Computed values

compound, space group, method, result
La7Co4InGe12, "P4/m, tetragonal", r2SCAN, 5s orbital population per In atom (occupied states) 1.1; centre of gravity of the occupied In 5s states with respect to the Fermi energy -5.46 eV; 5p orbital population per In atom (occupied states) 1.9; centre of gravity of the occupied In 5p states with respect to the Fermi energy -2.19 eV; 4s orbital population per Ge atom (occupied states) 1.4; centre of gravity of the occupied Ge 4s states with respect to the Fermi energy -8.38 eV
Ba2AgAu6Bi, "C2/m, monoclinic", r2SCAN, nearest-neighbour Ag–Au distance 2.73 angstrom; shortest Au–Au bond length 2.75 angstrom; nearest-neighbour Au–Bi distance 2.94 angstrom; nearest-neighbour Ba–Au distance 3.44 angstrom